DFT results

Q: What does r2SCAN+rVV10 give for Nb$_3$N$_2$ (R-3m) (constrained to the Hf$_3$N$_2$ lattice)?
A: The calculated E$_g$ is 0.00 eV.

Task: estimate the HSE06@PBE result for LaBiAl$_2$O$_6$ (I-42m).
Answer: calculated E$_g$ 3.91 eV